- InAlO3 [P63/mmc]: HSEsol static dielectric constant 9.7
- Na2ZnO2 [#14]: derived from AMSET without the carriers' screening of phonons (r²SCAN's bands fitted to HSE06's, with spin-orbit coupling), and from the phonons' Boltzmann equation (r²SCAN) peak figure of merit with electrons at 600 K for the lattice scaled from 300 K 0.0554
- Ti3O5 [Cmcm]: Meep, on r²SCAN contrast of the mask's dense lines 100 %, mask's difference in best focus between two pitches 11.5 nm
- YBiV2O8 [#119]: DFT-r2SCAN highest vibration at Γ, without the longitudinal shift 893 cm⁻¹, strongest Raman line between 120 and 400 cm⁻¹ 367 cm⁻¹, scattering efficiency of the strongest Raman line between 120 and 400 cm⁻¹ 564.6 10⁻⁹ per cm and steradian, share of the strongest Raman line between 120 and 400 cm⁻¹ in the spectrum's area 28 %, scattering efficiency of all the Raman lines between 120 and 400 cm⁻¹, longitudinal ones aside 851.7 10⁻⁹ per cm and steradian
- GeAs4Se7 [#164]: DFT-HSE06 complexity factor of the electrons in HSE06 1, electron mass in HSE06, in the lightest direction 0.16 mₑ, electron mass in HSE06, in the heaviest direction 0.80 mₑ, least vertical distance from the electrons' band to the next, near its edge, in HSE06 0.21 eV, assured complexity factor of the electrons in HSE06 1, assured density-of-states mass of the electrons in HSE06 0.21 mₑ
- Mg6NiO8 [#225]: r²SCAN+U lattice thermal conductivity along a at 300 K by the Boltzmann equation in r2SCAN+U 20.51 W/(m K), lattice thermal conductivity along b at 300 K by the Boltzmann equation in r2SCAN+U 20.51 W/(m K), lattice thermal conductivity along c at 300 K by the Boltzmann equation in r2SCAN+U 20.51 W/(m K), lattice thermal conductivity in its best direction at 300 K by the Boltzmann equation in r2SCAN+U 20.51 W/(m K), free path beyond which half of the heat is carried at 300 K by the Boltzmann equation in r2SCAN+U 49.1 nm, mean lattice thermal conductivity with one isotope of each element at 300 K by the Boltzmann equation in r2SCAN+U 21.39 W/(m K)
- Sc2ZnSi2 [#12]: DFT-r2SCAN shear modulus 64 GPa, Young's modulus 159 GPa
- CuAu-ordered GaAlN2 [P-4m2], temperature: 300, carriers: electrons, doping: 19: r²SCAN's bands with HSE06's correction to the gap (with spin-orbit coupling) computed band gap with spin-orbit coupling 4.18 eV
- Al2GeSe [#122]: DFT-HSE06 computed band gap 1.81 eV
- hexagonal Laves phase ScRu2: DFT-r2SCAN formation energy -0.41 eV/atom
- Ti4GaC3 MAX phase: DFT-r2SCAN shear modulus 148.9 GPa, Young's modulus 353 GPa
- Na2MgSnS4 [#82], temperature: 300, mass of: Mg, mass: 112.0: Boltzmann equation in the hybrid HSE06, with Mg's mass set to 112 share of the lattice thermal conductivity that is tunnelling between modes at 300 K by the Boltzmann equation in HSE06, with one element's mass changed 7.68 %, share of the heat-carrying phonons' scattering that is by four-phonon collisions at 300 K by the Boltzmann equation in HSE06, with one element's mass changed 13.9 %, free path beyond which half of the heat is carried at 300 K by the Boltzmann equation in HSE06, with one element's mass changed 26.4 nm, lattice thermal conductivity along a at 300 K by the Boltzmann equation in HSE06, with one element's mass changed 2.35 W/(m K), lattice thermal conductivity along b at 300 K by the Boltzmann equation in HSE06, with one element's mass changed 2.35 W/(m K), lattice thermal conductivity along c at 300 K by the Boltzmann equation in HSE06, with one element's mass changed 2.24 W/(m K)
- L10 MnGa [P4/mmm]: DFT-r2SCAN volume 14.2 Å³/atom
- CrVO4-type GaPO4 [Cmcm]: r²SCAN+U shear modulus 83 GPa, Young's modulus 203 GPa
- ScTi2N [#65]: DFT-r2SCAN phonon-limited resistivity at 300 K along the best direction 26.67 μΩ cm
- Cu2MgSiSeS3 [#8]: DFT-r2SCAN density 3.80 g/cm³, energy above competing phases 15 meV/atom, cohesive energy 3.99 eV/atom